First-principles data

crystal & space group & method & remark & total magnetic moment per atom [μB/atom] \\
\hline
Ti2VCrBC3 & Cmcm & r2SCAN & - & 0.0 \\
tetragonal La$_2$GeS & I4$_1$/amd & r2SCAN & - & 0.0 \\
hexagonal strontium vanadium oxide (Sr$_5$V$_3$O$_{13}$) & P6$_3$/m & r2SCANh & - & 0.0 \\
monoclinic Ga$_2$CuSi$_4$O$_{12}$ & P2$_1$ & r2SCAN+U+rVV10 & the magnetic order is undecided & 0.1 \\
MnPdSb4 & P2/m & r2SCAN & - & 0.0 \\
BaBeHF3 & Pnma & r2SCAN & - & 0.0 \\
Cs2Zr9Ir12Al5Sb2 & P-4m2 & r2SCAN & the magnetic order is undecided & 0.2 \\
cubic ScCoRhGa intermetallic & F-43m & r2SCAN & - & 0.0 \\